Computed values

Formula; Symmetry; System; Functional; Result
Ca3Ni3Ga8; Immm; -; DFT (r2SCAN); "imaginary part of the interband dielectric function at 3 eV 15; imaginary part of the interband dielectric function at 5 eV 7.1"
Zr₆RuBr₁₅; Im-3m, no. 229; 99Ru Mössbauer spectrum; r2SCAN+rVV10; "Ru Mössbauer isomer shift with respect to ruthenium metal 0.75 mm/s; Ru quadrupole coupling constant 0.00 mm/s"
LiGaSiF₆; P312, no. 149; -; DFT (r2SCAN); "distance between the nearest silicon and fluorine atoms 1.70 Å; distance between the nearest lithium and fluorine atoms 2.01 Å; distance between the nearest gallium and fluorine atoms 2.62 Å"
Sr2Cu3InSn4; P-4m2; -; DFT (r2SCAN); "imaginary part of the interband dielectric function at 3 eV 17; imaginary part of the interband dielectric function at 5 eV 6.5"
AgPt₂S₄; Fd-3m, no. 227; -; DFT (r2SCAN); "4d-projected local density of states at the Fermi level per eV per silver atom 0.090; 5d-projected local density of states at the Fermi level per eV per platinum atom 0.81; 3p-projected local density of states at the Fermi level per eV per sulfur atom 0.52"
FrCm₂F₈; C2/m, no. 12; -; DFT (r2SCAN); Cm magnetic moment 6.04 Bohr magnetons
LaCuMgS₃; P2₁/m, no. 11; -; DFT (r2SCAN); "number of 5d electrons per lanthanum atom in filled states 1.8; number of 4f electrons per lanthanum atom in filled states 0.2; mean energy of the filled lanthanum 4f states measured from the valence band edge -2.11 eV; number of 3d electrons per copper atom in filled states 9.7; mean energy of the filled copper 3d states measured from the valence band edge -2.14 eV; number of 3p electrons per sulfur atom in filled states 5.0"
Y4TaN5; I4; -; DFT (r2SCAN); "wavelength of the dip in reflectivity 530 nm; R_min at the reflectivity dip 5 %"
Rb3SiF7; P4/mbm; -; DFT (r2SCAN); "average partial charge on rubidium by Bader partitioning 0.92 e; average partial charge on silicon by Bader partitioning 3.41 e; average partial charge on fluorine by Bader partitioning -0.88 e"
Na₂Sc₂NpSe₆; C2/m, no. 12; -; r2SCAN+rVV10 shifted to the HSE06 gap; "n∞ 2.47; clamped-ion dielectric permittivity ε(∞) 6.12; 589 nm refractive index 2.70; birefringence Δn at long wavelengths 0.268; birefringence Δn at 589 nm 0.401; direct optical absorption onset E_onset at 1 μm⁻¹ 2.48 eV"
IrP₄; P2₁/c, no. 14; -; DFT (r2SCAN); "color coordinate L* 64; colour parameter a* 3; color parameter b* -6; chroma (C*ab) 7"
CoRh6Pt; P4/mmm; -; DFT (r2SCAN); E_f 0.0 eV/atom